a CuInP2S6-type monolayer of CuInP2S6 in its polar form, the polar form is taken with its dipole pointing up, doped by two symmetric gates, carriers at 300 K, atoms held fixed by PBEsol (remark: not checked against measurements; rough if the carriers fill a light pocket) → E_F relative to the VBM (p_s = 10×10¹³ cm⁻²) -77 meV, E_F relative to the VBM (p_s = 3×10¹³ cm⁻²) -26 meV, E_F relative to the VBM (p_s = 1×10¹³ cm⁻²) 7 meV, Fermi level position with respect to the CBM for 1×10¹³ electrons/cm² 83 meV, Fermi level position with respect to the CBM for 3×10¹³ electrons/cm² 228 meV